Simulation summary

r²SCAN+rVV10 on rescaled rev-vdW-DF2 geometries predicts that As in place of one Ru atom 4.6 Å below the Ru(10-10) surface (remark: the same calculation in rev-vdW-DF2 missed its lab check on pure metals) has an E$_{form}$(As_Ru) with respect to AsH$_{3}$(g) − 3/2 H$_{2}$(g) and solid Ru of 0.24 eV.

RPBE on rescaled rev-vdW-DF2 geometries predicts that Si absorbed interstitially just under the Al-terminated (001) surface of CuAl$_{2}$ (θ phase) (1.4 Si nm⁻², minimum-energy site for 2.15 Å ≤ depth ≤ 4.3 Å) (remark: the same calculation in rev-vdW-DF2 missed its lab check on pure metals; a whole plane shifted sideways, so it may depend on the slab's size; metastable, as a structure with a displaced host atom lies lower) has an absorption energy (Si taken from solid Si, negative if exothermic) of 1.80 eV and an E$_{rel}$ with respect to Si_ads of 1.83 eV.

PBE0-D3(BJ)//ωB97X-D3(BJ) predicts that the gas-phase dissociative electron attachment e⁻ + Ir(hfac)(CO)2 → Ir(hfac)(CO)⁻ + CO (hfac: hexafluoroacetylacetonato) (remark: not checked against measurements) has a 0 K thermochemical limit for the reaction of 0.68 eV.

r²SCAN+rVV10 predicts that the etch step (*Si)3SiCl + HCl(g) → (*Si)2SiCl2 + *SiH (HCl breaking the Si-Si back bond) on Si(111) with one Cl bonded to every outermost Si atom (surface unit cell of 1.15 nm²) (remark: this method missed its lab check on barriers; other bonds change too) has a barrier height measured from the adsorbed state of 2.94 eV, a transition state energy with respect to the separated reactants of 2.78 eV, a transition-state energy relative to the final state, E$_{TS}$ − E$_{FS}$ of 1.67 eV and an overall barrier (largest rise from any state to a later one) of 2.94 eV.